Calculated properties

According to PET-OMAD-S+D3(BJ) (machine-learned potential), In$_{4}$AlP$_{3}$As$_{2}$ (11$\bar{2}$0) in No. 160 (8.4 Å slab) has an E$_{surf}$ of 0.9 J m-2.
At the RPBE level, a (10$\bar{1}$1)-oriented surface of indium (In) in No. 166 (5.8 Å slab) (remark: doubtful: it includes the strain energy of another functional's geometry) shows an E$_{surf}$ of 0.2 J m-2. As measured, In (I4/mmm) has a mean surface energy of 0.63 J/m² (generally measured just below the melting point).
According to PBE, a (111)-oriented surface of cesium tellurium chloride (Cs$_{2}$TeCl$_{6}$) in No. 225 (11.6 Å slab) (remark: doubtful: it includes the strain energy of another functional's geometry) has an E$_{surf}$ of 0.0 J m-2.
According to PBEsol, anti-NiAs-type niobium nitride (10$\bar{1}$0) (7.7 Å slab) has an E$_{surf}$ of 2.5 J m-2.
At the MACE-MPA-0 (machine-learned potential) level, MgTiNi$_{2}$Bi$_{2}$ (11$\bar{2}$0) in No. 160 (6.4 Å slab) shows an E$_{surf}$ of 0.8 J m-2.
According to MACE-MPA-0 (machine-learned potential), B2 MgAu (110) in No. 221 (4.6 Å slab) has an E$_{surf}$ of 0.7 J m-2.
According to PBE, HfZrN$_{2}$ (110) in No. 123 (6.8 Å slab) (remark: doubtful: it includes the strain energy of another functional's geometry) has an E$_{surf}$ of 1.4 J m-2.
At the PBEsol level, 9R lithium (11$\bar{2}$0) (6.1 Å slab) shows an E$_{surf}$ of 0.5 J m-2.
At the PBEsol level, TiTaAl$_{4}$ (010) in No. 38 (5.8 Å slab) shows an E$_{surf}$ of 2.0 J m-2.
According to PET-MAD-S 1.6 (machine-learned potential), the (11-20) surface of In4GaP3Sb2 in R3m (8.5 Å film) has an E$_{surf}$ of 0.5 J m-2.
At the PBE level, Ga$_{2}$Al$_{2}$C$_{3}$ (11$\bar{2}$0) in No. 166 (5.0 Å slab) shows an E$_{surf}$ of 1.6 J m-2.
At the MACE-MPA-0 (machine-learned potential) level, AlInO$_{3}$ (11$\bar{2}$0) in No. 161 (10.3 Å slab) shows an E$_{surf}$ of 1.2 J m-2.
At the PBE level, Sc$_{3}$In$_{2}$N$_{5}$ (010) in No. 71 (9.2 Å slab) shows an E$_{surf}$ of 0.9 J m-2.
According to MACE-MPA-0 (machine-learned potential), the (11-20) surface of CdGa4As4Se in R3m (6.2 Å film) has an E$_{surf}$ of 0.5 J m-2.
According to PBEsol, RbC$_{2}$N$_{3}$ (100) in No. 57 (8.6 Å slab) has an E$_{surf}$ of 0.2 J m-2.
At the MACE-MPA-0 (machine-learned potential) level, PdNi (10$\bar{1}$0) in No. 164 (6.9 Å slab) shows an E$_{surf}$ of 1.5 J m-2.
According to PET-MAD-S 1.6 (machine-learned potential), Ti$_{2}$Al$_{2}$CN (010) in No. 44 (8.3 Å slab) has an E$_{surf}$ of 1.5 J m-2.
At the PBE level, LaPtGe (110) in No. 109 (6.0 Å slab) (remark: doubtful: it includes the strain energy of another functional's geometry) shows an E$_{surf}$ of 1.0 J m-2.
According to MACE-MPA-0 (machine-learned potential), D03 Fe$_{3}$Ga (110) in No. 225 (6.0 Å slab) has an E$_{surf}$ of 1.9 J m-2.
According to PBE, the (100) surface of Ti2GeSi3 in C2 (8.5 Å film) has an E$_{surf}$ of 1.7 J m-2.
At the PBE level, the (110) surface of rock-salt TiN in Fm-3m (4.5 Å film) shows an E$_{surf}$ of 2.8 J m-2.
According to PBEsol, the (110) surface of Pb3Se2Te in I4/mmm (12.5 Å film) (remark: doubtful) has an E$_{surf}$ of 0.1 J m-2.
According to SevenNet-0+D3(BJ) (machine-learned potential), Ga$_{5}$P$_{2}$As$_{3}$ (11$\bar{2}$0) in No. 160 (3.9 Å slab) has an E$_{surf}$ of 0.7 J m-2.
At the MACE-MPA-0 (machine-learned potential) level, TiNbO$_{4}$ (100) in No. 44 (7.8 Å slab) shows an E$_{surf}$ of 0.4 J m-2.